Computed values

r2SCAN, against HSE06's band edges predicts that interstitial hydrogen (H_i) in argyrodite (Ag8GeS6) has a formation energy of interstitial H⁺ at the valence-band top of 0.07 eV.

r2SCAN meta-GGA predicts that CuTcO4 [P3121] has a shear modulus of 5 GPa and a Young's modulus of 13 GPa.

r2SCAN meta-GGA gives orthorhombic TaPd4PtAu4 [Cmmm] a density of 16.37 g/cm³, an energy above competing phases of 0 meV/atom, a cohesive energy of 4.69 eV/atom and a states at Fermi level of 0.42 per eV per atom.

r2SCAN meta-GGA predicts that cubic LiMg2Pt [Fm-3m] has a volume of 16.2 Å³ per atom.

PET-MAD, on structures that it relaxed and DFT didn't gives the (100) facet of tetragonal Ta10NbPd [P4/mmm] (remark: on the Ta5Pd side of (100), next to Ta) an energy of H2O's fragments side by side by a learned potential, which relaxed the structures of -2.74 eV.

r2SCAN meta-GGA gives tetragonal La3IrIn4 [I4/mcm] a volume of 28.0 Å³ per atom.

r2SCAN meta-GGA gives rhombohedral GeB2O4 [R-3] a formation energy of -2.11 eV per atom.

r2SCAN+U gives cubic Tl2Ti2O7 [Fd-3m] a bulk modulus of 181 GPa.